We ran LAK on an atomically thin sheet of WMoTe4 and found that its electron affinity is 3.58 eV. When KNaAg4S3 [Cm] is calculated with r²SCAN, the calculated energy gap is 0.23 eV. When neutral interstitial O (O_i) in trigonal Hf3TaNb2C6 [P-3m1, no. 164] (36-atom supercell) is calculated with PBE, the largest displacement of a host atom is 0.300 Å. We ran PBEsol on a substitutional Mn impurity at the Co site (Mn_Co) in rhombohedral CoAl4 [R-3m, no. 166] (25% Mn-doped) and found that its DOS within ~0.4 eV of EF is 0.520 states/eV per atom, its spin polarisation in the vicinity of the Fermi level is -14.50 %, its total magnetization of the cell is 4.446 μB and its maximum site-projected spin moment is 2.688 μB. When a neutral Li interstitial in CGeSi14 [P-4m2] (32-atom cell, from the pure elements) is calculated with PBE (remark: doubtful: it includes the strain energy of another functional's geometry), the ΔEf is 0.43 eV. When pyrite-type RhSe2 is calculated with LDA, the DOS within ~0.4 eV of EF is 0.652 states/eV per atom. We ran HSE06@PBE on the tetragonal MgTa2O6 (0 0 1) surface [P4_2/mnm, no. 136] (slab thickness = 13.8 Å) and found that its ionization potential is 8.72 eV. Measurements on HfO2 (phase not stated) find an electron affinity of 2.7 eV. When the baddeleyite-type HfO2 (0 0 1) surface (slab thickness = 5.3 Å) is calculated with HSE06@PBE, the electron affinity is 2.28 eV. We ran PBEsol on a neutral In-on-As antisite (In_As) (site 2 of 2) in monoclinic In4BAs2Sb3 [Cm, no. 8] (30-atom supercell) and found that its average nearest-neighbor outward relaxation at the defect site is 0.080 Å and its largest displacement of a host atom is 0.086 Å. We ran MACE-MPA-0 (machine-learned potential) on a neutral Si-on-C antisite in MoSiC2 [P-4m2] (32-atom cell, from the pure elements) and found that its ΔEf is 1.75 eV. When the tetragonal WMoSi4 (0 0 1) surface [I4_1/amd, no. 141] (slab thickness = 11.7 Å) is calculated with MACE-MPA-0 (machine-learned potential), the surface energy per unit area is 2.25 J m⁻². We ran PET-OMat-S (machine-learned potential) on the (100) surface of Si3CSn2 [Imm2] (11.2 Å film) and found that its surface energy per unit area is 0.51 J m⁻². When the hexagonal Be2Mn (10-10) surface [P6_3/mmc, no. 194] (slab thickness = 7.1 Å) is calculated with PBE (remark: doubtful: it includes the strain energy of another functional's geometry), the surface energy per unit area is 3.52 J m⁻². We ran PBEsol on Ag4B3C [P-6m2] and found that its ΔHf is 0.56 eV/atom. When Ge substituting for Al in Ga3AlAs4 [Amm2] (16.7% Ge) is calculated with PBEsol, the unit cell dimension a is 4.035 Å, the length of lattice vector b is 8.059 Å, the unit-cell edge length c is 11.41 Å, the average distance from the impurity site to the 4 nearest atoms is 2.475 Å and the lattice volume change on a per-atom basis is 0.826 %. We ran PBE on the orthorhombic Cd2MnS3 (0 1 0) surface [Imm2, no. 44] (slab thickness = 6.0 Å) and found that its net spin moment is 0.83 μB/atom.